First-principles data

monoclinic HfO2, pair made of a hydrogen interstitial defect and a hydrogen interstitial defect (H(i)–H(i)), μ_tot(q = 0) = 0 μB, μ_tot(q = -1) = 1 μB / HSE06 (remark: one charge is never the lowest (negative U); one vibration describes it poorly; such values missed their lab check) / Huang Rhys factor (charge 0, from the geometry of charge -1) 17 / effective phonon energy (charge 0, along the 0/-1 configuration coordinate) 90 meV / effective phonon energy (charge -1, along the 0/-1 configuration coordinate) 70 meV